Compound, Symmetry, Functional, Remark, net spin moment [μ_B/atom]
tetragonal CdSnAs2, "P-4m2, #115", r2SCAN+rVV10, -, 0.00
orthorhombic La2Zr2O5SeS, "Cmcm, #63", DFT-r2SCAN, -, 0.00
cubic antiperovskite Sr3SiO, "Pm-3m, #221", r2SCAN+rVV10, -, 0.00
rhombohedral AgBiTe2, "R-3m, #166", r2SCAN+rVV10, -, 0.00
monoclinic NH4Mo6S12·3NH3, "Pm, #6", r2SCAN+rVV10, -, 0.00
tetragonal KIr4Al3Ge, "P4/nmm, #129", r2SCAN+rVV10, -, 0.00
PrSmAl2O6, R32, DFT-r2SCAN, 4f moments left out, 0.00
trigonal Cd(OH)F, "P-3m1, #164", r2SCAN+rVV10, -, 0.00
Cs2Sr7, P-3m1, r2SCAN+rVV10, -, 0.08
cubic Y4SbAs3, "Pm-3m, #221", r2SCAN+rVV10, -, 0.00
monoclinic Ca5Pt2, "C2/c, #15", DFT-r2SCAN, -, 0.00
triclinic VSiO(PO4)2, "P-1, #2", r2SCAN+U, the magnetic order is undecided, 0.00